Calculated properties

DD-r2SCAN gives the N self-interstitial in beta-silicon nitride (P6_3/m, no. 176) (global-minimum configuration found for each charge state) (remark: not checked against measurements) a transition level above valence band (+1/0) of 1.60 eV, a pressure coefficient of the transition level's height above the valence band (+1/0) of -2 meV/GPa and a pressure coefficient of the transition level's depth below the conduction band (+1/0) of 16 meV/GPa.
rev-vdW-DF2 predicts that Se atom adsorbed on the surface of a freestanding 1T-ZrSe2 monolayer (remark: a carrier spreads over the cell; one charge is never the lowest in HSE06 (negative U); such values missed their lab check) has a transition level above valence band (0/-1) of 0.94 eV, a transition level below conduction band (0/-1) of -0.48 eV, a transition level relative to the vacuum level (0/-1) of -4.82 eV, a transition level above valence band (-1/-2) of 0.48 eV, a transition level below conduction band (-1/-2) of -0.02 eV and a transition level relative to the vacuum level (-1/-2) of -5.28 eV.
r2SCAN with HSE06 band edges gives a vanadium dopant on a Si site in GeSi3 (P-4m2, no. 115) (at the 2g position of the ordered alloy, a site surrounded by 2 Si and 2 Ge atoms at 2.38 Å on average) (remark: less sure for a partly filled d or f shell; this method missed its lab check) a transition level above valence band (0/-1) of 0.22 eV and a transition level below conduction band (0/-1) of 0.70 eV.
HSE06 gives an interstitial C atom in zinc blende SiGe (F-43m, no. 216) (ordered alloy, total magnetic moment 0 μB for q = 0 and 1 μB for q = -1) a transition level above valence band (0/-1) of 0.86 eV and a transition level below conduction band (0/-1) of 0.23 eV.
HSE06 gives interstitial Se inside the layer in free-standing monolayer 1T-PtSe2 (remark: the same atoms are lower as another defect; such values missed their lab check) a transition level above valence band (0/-1) of 1.52 eV, a transition level below conduction band (0/-1) of 0.46 eV and a transition level relative to the vacuum level (0/-1) of -4.62 eV.
r²SCAN predicts that the Na interstitial defect in hydrogenated amorphous silicon nitride with excess Si (SiN:H, 13 at.% H) (average of the lowest-energy sites of the cells) (remark: not checked against measurements; the glass is a bond-switching model; charge or spin leaves the guest in some cells) has a transition level above valence band (+1/0) of 1.88 eV.
r2SCAN+rVV10 with HSE06 band edges gives a Ga dopant on a Mo site in 2H-molybdenum disulfide (P6_3/mmc, no. 194) (remark: a charge may not be stable; a lower state may be missing; this method missed its lab check) a transition level above valence band (-2/-3) of 1.44 eV and a transition level below conduction band (-2/-3) of 0.04 eV.
HSE06 predicts that a single N-for-O substitution in an amorphous oxide with cation composition In:Ga:Zn = 1:2:1 (in place of an O atom that had two Ga neighbors at 1.82 and 1.87 Å and one In neighbor at 2.08 Å) (remark: a learned potential made the glass; not checked against measurements, and a related check on crystals missed; one site in one model) has a transition level above valence band (+1/-1) of 1.62 eV.
DD-RSH-CAM predicts that interstitial Mn in anatase TiO2 (I41/amd) (remark: a lower state may be missing; less sure for a partly filled d or f shell; this method missed its lab check) has a transition level above valence band (+4/+3) of 1.28 eV, a transition level below conduction band (+4/+3) of 3.38 eV, a transition level above valence band (+3/+1) of 3.82 eV and a transition level below conduction band (+3/+1) of 0.84 eV.
DD-RSH-CAM gives an Y dopant on a B site in h-boron nitride a transition level above valence band (+1/0) of 1.31 eV, a transition level below conduction band (+1/0) of 5.42 eV, a transition level above valence band (0/-1) of 5.81 eV and a transition level below conduction band (0/-1) of 0.92 eV.
HSE06 gives interstitial Au in ZrO2 (Pca21) (remark: a lower state may be missing; spin-orbit coupling matters here, and is left out; the carriers may be the host's own; less sure for a partly filled d or f shell; the host's gap may be too narrow; the guest may have taken a host atom's site; this method missed its lab check) a transition level above valence band (+1/-1) of 3.41 eV and a transition level below conduction band (+1/-1) of 2.12 eV.
rev-vdW-DF2 gives Si on W's site in free-standing monolayer 2H-WSe2 (remark: such values missed their lab check) a transition level above valence band (-1/-2) of 1.72 eV, a transition level below conduction band (-1/-2) of -0.12 eV and a transition level relative to the vacuum level (-1/-2) of -3.59 eV.